Computed values

We ran AM05 on Ba2AgAuO4 in C2/m (on the lattice of Sr2AgAuO4) and found that its computed energy gap is 1.0 eV.

We ran N12-SX on rhombohedral InAlSe<sub>3</sub> in R32 (at the lattice parameters of InAlS<sub>3</sub>) and found that its computed energy gap is 2.0 eV.

We ran HSE on hexagonal Hf<sub>2</sub>ZnC in P6<sub>3</sub>/mmc and found that its computed energy gap is 0.0 eV.

When hexagonal Ti<sub>2</sub>GaN in P6<sub>3</sub>/mmc is calculated with HISS, the computed energy gap is 0.0 eV.

When Lu2IrNi3 in R-3m (on the lattice of Sc2IrNi3) is calculated with HSE, the computed energy gap is 0.0 eV.

When LuNi3Cu2 in P6/mmm is calculated with HISS+SOC, the computed energy gap is 0.0 eV.

We ran GGA-PBEsol on orthorhombic BaYCuSe<sub>3</sub> in Cmcm (under biaxial strain of -3% in the (001) plane, other dimensions fixed) and found that its computed energy gap is 0.6 eV.

We ran BLYP on tetragonal RbLi2VO4 in I-42m, no. 121 and found that its computed energy gap is 3.5 eV.